First-principles data

[HSE06 on r2SCAN geometries] amorphous In-Zn oxide (In:Zn = 1:5), O atom (bonded to 4 Zn; 3.12 Å from the defect) at interstitial H (charge +1; as a hydroxyl; nearest metals Zn at 2.3 Å, Zn at 2.4 Å, Zn at 2.6 Å, Zn at 2.7 Å and Zn at 2.8 Å) (remark: such values missed their lab check; a learned potential made the glass; includes a lasting rearrangement of the glass): C_Q(¹⁷O) = 2.70 MHz
[r2SCAN molecular dynamics] fluorinated monoclinic HfO2(-111), with 18.3 F per nm², one impact of a neutral 5 eV Cl atom, incident along the normal, aimed at a point 0.1 Å from the highest Hf atom, on a line that passes 0.54 Å from F 1.8 Å above the top and 0.10 Å from Hf at the top, slab at 0 K, depths below the host's highest atom, negative above it (remark: one trajectory, not a mean): distance from the projectile to the nearest atom at 1.3 fs = 3.23 Å, distance from the projectile to the nearest atom at 13.3 fs = 2.60 Å, distance from the projectile to the nearest atom at 25.4 fs = 2.00 Å, distance from the projectile to the nearest atom at 35.6 fs = 1.75 Å, distance from the projectile to the nearest atom at 42.8 fs = 1.88 Å, distance from the projectile to the nearest atom at 72 fs = 2.70 Å